DFT results

Y4CoPd (C2/c) was studied in r²SCAN+rVV10, where its calculated band gap equals 0.00 eV.